DFT results

| Formula | Case | Theory | Remark | Harmonic frequency [cm-1] |
|---|---|---|---|---|
| SiO2(101) (α-cristobalite, 4.9 single silanols/nm²) | band of the bend of OH bonded to Si (mixed with the Si-O stretch of OH bonded to Si; one mode per cell) at the reacting site before the step O-HfCl3* + H2Se → O-HfCl2(SeH)* + HCl (earlier: HfCl4 binds at O-H and loses Cl as HCl), cell area 1.6 nm² | PBEsol | such values missed their lab check in r2SCAN+rVV10 | 908 |